{"formula": "tetragonal CaThV2O8", "sg": "No. 82", "case": "temperature: 300, mass of: Ca, mass: 232.0", "xc": "Boltzmann equation in r²SCAN+U, with Ca's mass set to 232", "κ_C/(κ_P + κ_C) at T = 300 K (phonon BTE, r2SCAN+U, mass substitution on one element) [%]": 8.68, "four-phonon scattering fraction for heat-carrying phonons at 300 K (BTE, r2SCAN+U, one element's mass changed) [%]": 4.8, "mean free path above which phonons carry half of the heat at 300 K (Boltzmann transport equation, r²SCAN+U, altered mass for one element) [nm]": 32.4, "κ_L along a at 300 K (r2SCAN+U BTE, one element's mass changed) [W/m-K]": 3.94, "lattice thermal conductivity along the b axis at 300 K (BTE, r2SCAN+U) with the atomic mass of one element modified [W/m-K]": 3.94, "lattice thermal conductivity along the c axis at 300 K (BTE, r2SCAN+U, one element's mass altered) [W/m-K]": 3.02}
{"formula": "rhombohedral Ti4SiN3", "sg": "No. 166", "xc": "isotropic Eliashberg theory in r²SCAN", "T_c obtained from the isotropic Eliashberg equations with the r²SCAN functional [K]": 3.8}
{"formula": "CuMo2O7", "sg": "P2/c", "xc": "r²SCAN+U", "magnetic moment per atom [Bohr magnetons per atom]": 0.00}
{"formula": "orthorhombic Sc3ZnB5", "sg": "No. 63", "case": "spin-orbit: if heavy", "xc": "r2SCAN meta-GGA", "phonon-limited resistivity at 300 K along the most conductive direction (r2SCAN, with any spin-orbit correction) [μΩ-cm]": 12.28, "resistivity anisotropy ρ_max/ρ_min (r2SCAN, with any spin-orbit correction)": 7.96, "phonon contribution to the resistivity at 77 K from Ziman's formula with the r2SCAN functional and any spin-orbit coupling (SOC) correction [μΩ-cm]": 0.78, "phonon-limited TCR at 300 K [% per K]": 0.536, "Drude relaxation time at 300 K (r2SCAN, with any spin-orbit correction) [fs]": 20.0, "ω_p (r2SCAN + SOC correction, if any) [eV]": 3.44}